gamma′-trinickel aluminide, +3.6% (110) biaxial strain by r2SCAN -> lowest zone-center optical phonon frequency (negative if imaginary) 190.5 cm-1
tetragonal CsRbSr2P2 [P4mm, No. 99] by PET-MAD-S 1.6 (machine-learned potential) -> lowest zone-center optical phonon frequency (negative if imaginary) 36.06 cm-1
monoclinic CoFBr [P21/m, No. 11], using the CoFCl cell parameters by r2SCAN+rVV10 -> lowest zone-center optical phonon frequency (negative if imaginary) 81.08 cm-1
delafossite PtCoO2, +2.4% (0001) biaxial strain by PBEsol -> lowest zone-center optical phonon frequency (negative if imaginary) 160.7 cm-1
tetragonal Ti3VIn2 [P4/mmm, No. 123], under an applied pressure of 10 GPa by HISS+SOC -> lowest zone-center optical phonon frequency (negative if imaginary) 87.94 cm-1
tetragonal BaAgAu2Ga [I-4m2, No. 119] by PET-OMat-S (machine-learned potential) -> lowest zone-center optical phonon frequency (negative if imaginary) 34.65 cm-1
trigonal ZrTaNb [P3m1, No. 156] by PBEsol -> lowest zone-center optical phonon frequency (negative if imaginary) 104.9 cm-1, phonon-limited basal-plane resistivity at 300 K 66.76 μΩ·cm, phonon-limited electrical resistivity ρc at 300 K 46.21 μΩ·cm, electron-phonon coupling parameter 1.397, mean free path of electrons at 300 K 1.683 nm
orthorhombic TaVN2 [Cmc21, No. 36] by PBEsol -> lowest zone-center optical phonon frequency (negative if imaginary) 191.4 cm-1